Calculated properties

crystal, space group, system, theory, remark, result
monoclinic HfO2, -, "(v_O–v_Hf) defect complex, charge -3, spin 1/2, on the O site with 3 Hf at a mean 2.08 Å, about C1 symmetry, nucleus: O with 2 Hf at 1.93 Å, 3.74 Å from the atom with the most spin", r²SCAN on HSE06 geometries, -, ¹⁷O quadrupolar coupling constant C_Q 1.54 MHz; atomic spin population (Voronoi partitioning) 0.025 electrons
low quartz (SiO2), -, "(F_O–B_Si) defect complex, charge -1, spin 1/2, about C1 symmetry, nucleus: O with 2 Si at 1.61 Å, 3.91 Å from the atom with the most spin", r²SCAN on HSE06 geometries, this charge is never the stable one, ¹⁷O quadrupolar coupling constant C_Q -5.10 MHz; atomic spin population (Voronoi partitioning) 0.004 electrons
alpha-Al2O3, -, "(O_i–C_Al) defect complex, charge +2, spin 1/2, about C1 symmetry, nucleus: O with 1 O at 1.40 Å and 1 C at 1.41 Å, part of the defect, 2.08 Å from the atom with the most spin", r²SCAN on HSE06 geometries, "the sign means little, as η is near 1", ¹⁷O quadrupolar coupling constant C_Q 17.4 MHz
m-ZrO2, -, "C_O defect, charge +3, spin 1/2, on the O site with 3 Zr at a mean 2.09 Å, about C1 symmetry, nucleus: O with 1 C at 1.39 Å and 3 Zr at 2.21 to 2.65 Å, 1.39 Å from the atom with the most spin", r²SCAN on HSE06 geometries, -, ¹⁷O quadrupolar coupling constant C_Q -7.74 MHz; atomic spin population (Voronoi partitioning) 0.092 electrons
InGaZnO4, #10, "P_O defect, Ga and Zn ordered in rows, charge 0, spin 1/2, on the O site with 2 Ga and 2 Zn at a mean 2.03 Å, about Cs symmetry, nucleus: O with 2 Ga at 1.86 to 1.87 Å and 1 Zn at 2.04 Å, 2.96 Å from the atom with the most spin", r²SCAN on HSE06 geometries, this charge is never the stable one, ¹⁷O quadrupolar coupling constant C_Q 6.40 MHz; atomic spin population (Voronoi partitioning) 0.041 electrons
ordered Hf0.5Zr0.5O2, #7, "(O_i–O_i) defect complex, polar orthorhombic phase, Hf and Zr in alternate (001) planes, charge +1, spin 1/2, about C1 symmetry, nucleus: O with 1 O at 1.43 Å, 2 Hf at 2.08 to 2.15 Å and 1 Zr at 2.74 Å, part of the defect, 3.2 Å from the atom with the most spin", r²SCAN on HSE06 geometries, this charge is never the stable one, ¹⁷O quadrupolar coupling constant C_Q -16.9 MHz; atomic spin population (Voronoi partitioning) 0.055 electrons